Formula; Symmetry; Method; Result
Rb2CuTaS4; Fddd; r2SCAN+rVV10; "EFG tensor eigenvalue Vzz for Rb 1.53 ×10²¹ V/m²; asymmetry parameter of the electric field gradient at Rb 0.74; magnitude of the Rb quadrupole coupling constant 4.94 MHz; highest nuclear quadrupole resonance frequency of rubidium 2.68 MHz; EFG tensor eigenvalue Vzz for Cu -1.47 ×10²¹ V/m²; asymmetry parameter of the electric field gradient at Cu 0.45"
monoclinic Na2AsI5; Cm, no. 8; r2SCAN+rVV10; "EFG tensor eigenvalue Vzz for Na 0.74 ×10²¹ V/m²; asymmetry parameter of the electric field gradient at Na 0.27; magnitude of the Na quadrupole coupling constant 1.85 MHz; highest nuclear quadrupole resonance frequency of sodium 0.938 MHz; EFG tensor eigenvalue Vzz for As 3.56 ×10²¹ V/m²; asymmetry parameter of the electric field gradient at As 0.29"
K2BaZn3F12; R-3m; r²SCAN; "EFG tensor eigenvalue Vzz for K -0.89 ×10²¹ V/m²; asymmetry parameter of the electric field gradient at K 0.00; magnitude of the K quadrupole coupling constant 1.30 MHz; highest nuclear quadrupole resonance frequency of potassium 0.652 MHz; EFG tensor eigenvalue Vzz for Ba 6.19 ×10²¹ V/m²; asymmetry parameter of the electric field gradient at Ba 0.00"
monoclinic NiRuSe4; P2_1/c, no. 14; r²SCAN; "EFG tensor eigenvalue Vzz for Ni -1.75 ×10²¹ V/m²; asymmetry parameter of the electric field gradient at Ni 0.81; magnitude of the Ni quadrupole coupling constant 6.84 MHz; highest nuclear quadrupole resonance frequency of nickel 3.77 MHz; EFG tensor eigenvalue Vzz for Ru -4.30 ×10²¹ V/m²; asymmetry parameter of the electric field gradient at Ru 0.28"
trigonal Ba3Fe2PdO9; P-3m1, no. 164; r2SCAN+U; "EFG tensor eigenvalue Vzz for Fe -0.15 ×10²¹ V/m²; asymmetry parameter of the electric field gradient at Fe 0.00"
monoclinic Pd7Cu2Zn2; C2/m, no. 12; r²SCAN; "EFG tensor eigenvalue Vzz for Cu -1.41 ×10²¹ V/m²; asymmetry parameter of the electric field gradient at Cu 0.01; magnitude of the Cu quadrupole coupling constant 7.50 MHz; highest nuclear quadrupole resonance frequency of copper 3.75 MHz; EFG tensor eigenvalue Vzz for Zn -1.57 ×10²¹ V/m²; asymmetry parameter of the electric field gradient at Zn 0.51"
monoclinic LiTlTiTe3; P2_1/m, no. 11; r2SCAN+rVV10; "EFG tensor eigenvalue Vzz for Li -0.028 ×10²¹ V/m²; asymmetry parameter of the electric field gradient at Li 0.51; magnitude of the Li quadrupole coupling constant 0.027 MHz; highest nuclear quadrupole resonance frequency of lithium 0.014 MHz; EFG tensor eigenvalue Vzz for Tl 6.11 ×10²¹ V/m²; asymmetry parameter of the electric field gradient at Tl 0.29"
CaZnF5; C2/c; r²SCAN; "EFG tensor eigenvalue Vzz for Ca -0.61 ×10²¹ V/m²; asymmetry parameter of the electric field gradient at Ca 0.84; magnitude of the Ca quadrupole coupling constant 0.603 MHz; highest nuclear quadrupole resonance frequency of calcium 0.119 MHz; EFG tensor eigenvalue Vzz for Zn 5.32 ×10²¹ V/m²; asymmetry parameter of the electric field gradient at Zn 0.64"
Sc2Pt4GaAl; Amm2; r²SCAN; "EFG tensor eigenvalue Vzz for Ga 4.67 ×10²¹ V/m²; asymmetry parameter of the electric field gradient at Ga 0.47; magnitude of the Ga quadrupole coupling constant 19.3 MHz; highest nuclear quadrupole resonance frequency of gallium 10.0 MHz; EFG tensor eigenvalue Vzz for Al 1.13 ×10²¹ V/m²; asymmetry parameter of the electric field gradient at Al 0.69"
monoclinic CaLa8S12; Cc, no. 9; r²SCAN; "EFG tensor eigenvalue Vzz for Ca 2.01 ×10²¹ V/m²; asymmetry parameter of the electric field gradient at Ca 0.01; magnitude of the Ca quadrupole coupling constant 1.98 MHz; highest nuclear quadrupole resonance frequency of calcium 0.425 MHz"
monoclinic YMnF7; P2_1/c, no. 14; r2SCAN+U; "EFG tensor eigenvalue Vzz for Y -6.00 ×10²¹ V/m²; asymmetry parameter of the electric field gradient at Y 0.31; EFG tensor eigenvalue Vzz for Mn -0.67 ×10²¹ V/m²; asymmetry parameter of the electric field gradient at Mn 0.29; magnitude of the Mn quadrupole coupling constant 5.38 MHz; highest nuclear quadrupole resonance frequency of manganese 1.59 MHz"
monoclinic AuBiSb; C2, no. 5; r2SCAN+rVV10; "EFG tensor eigenvalue Vzz for Bi 20.9 ×10²¹ V/m²; asymmetry parameter of the electric field gradient at Bi 0.38; magnitude of the Bi quadrupole coupling constant 214 MHz; highest nuclear quadrupole resonance frequency of bismuth 35.2 MHz; EFG tensor eigenvalue Vzz for Sb -4.96 ×10²¹ V/m²; asymmetry parameter of the electric field gradient at Sb 0.75"